When CH3 adsorbed on bare W(110) (coverage 0.88 per nm², intact) is calculated with RPBE, the length of the shortest adsorbate-to-surface C-W bond is 2.30 angstrom.